Computed values

Within r²SCAN, tetragonal MgPd5Te(001) surface in P4/mmm (half a plane of Te termination above 2 Pd) is found to have an outer atoms move out from slab middle (Te) of -0.23 Å.